In-Ga-O in the amorphous phase (In:Ga at. ratio 1:5), Ga atom (with a share of the trapped electrons; neighbours O at 1.89, 1.92 and 1.92 Å; H at 2.13 Å; nearest metal Ga at 2.39 Å; 1.44 Å from the defect) at an O vacancy holding one H (charge -1; as H on metal; the missing O was bonded to 1 In and 2 Ga; nearest metals Ga at 1.4 Å, Ga at 1.6 Å, In at 2.4 Å, Ga at 2.9 Å and Ga at 3.4 Å)
functional: r2SCAN
remark: not checked against measurements; a learned potential made the glass; metals trap two of the electrons, and in HSE06 such forms are almost never as stable as charge +1; without the cell's charged background, about 0.2 eV higher per unit of positive charge; with the core hole its sign may differ
ΔEB(Ga 1s, initial state) with respect to the pristine-film Ga average: -0.11 eV
change in the atom's initial-state Ga 1s binding energy on introducing the defect: -0.05 eV